Formula; Case; Functional; C 2p AO contribution to the excess-electron MO (fragmented anion) [%]; W 5d AO contribution to the excess-electron MO (fragmented anion) [%]; O 2p AO contribution to the excess-electron MO (fragmented anion) [%]; W 6s AO contribution to the excess-electron MO (fragmented anion) [%]; Excess-electron MO character beyond the occupied free-atom AO shells in the dissociated anion [%]; RMS radius of the excess-electron orbital in the fragmented anion [Å]
gaseous W(CO)5(CNMe); name: pentacarbonyl(methyl isocyanide)tungsten; ωB97M-V//ωB97X-D3(BJ); 45; 20; 19; 4; 7; 2.2